## Na2CoGaO4 (R-3m, no. 166)
r²SCAN+U results
energy above hull: 14 meV/atom
density: 5.09 g/cm³

## TiNb2Au (P4/mmm, no. 123)
DFT-r2SCAN results
reflectance (450 nm): 57 %
reflectance (550 nm): 61 %
reflectance (633 nm): 65 %
reflectance (650 nm): 66 %